DFT results

* YAcO3 [Pnma]: hybrid DFT (HSE06) total magnetic moment per atom 0.00 μB per atom
* orthorhombic CsGe2Pt2 [Fmmm, #69]: DFT (r2SCAN) calculated bandgap energy 0.00 eV
* Li2ZnF4 [P4122]: DFT (r2SCAN) shear modulus G 30 GPa, Young's modulus 78 GPa
* monoclinic K2H6C3(HCO3)2 [C2/c, #15]: r2SCAN+rVV10 density ρ 1.84 g/cm^3, energy relative to the most stable decomposition products 58 meV atom⁻¹, cohesive energy 4.63 eV/atom